Calculated properties

Q: What does r²SCAN give for Ti<sub>3</sub>VC<sub>2</sub>Sb<sub>2</sub> (space group No. 156)?
A: The ρ is 6.60 g/cm^3, the energy relative to competing phases is 24 meV per atom, the cohesive energy per atom is 5.56 eV atom⁻¹ and the N(E<sub>F</sub>) is 0.43 per eV per atom.

Q: What does r²SCAN give for URhPdGaGe (space group No. 129)?
A: The ρ is 10.82 g/cm^3, the energy relative to competing phases is 47 meV per atom, the cohesive energy per atom is 5.00 eV atom⁻¹ and the N(E<sub>F</sub>) is 0.69 per eV per atom.